According to MACE-MPA-0 (machine-learned potential), SrLi$_{2}$O$_{2}$ [I4$_{1}$/amd] has a lowest optical phonon at the zone centre (negative if imaginary) of -124.5 cm⁻¹.